First-principles data

an adatom of Pd on free-standing monolayer 2H-MoS2
functional: HSE
remark: such sites, shapes and spins missed their lab check
vertical height of Pd above the outermost atomic layer of the monolayer, charge state 0: 1.35 Å
net Bader charge of Pd in the 0 charge state: 0.15 e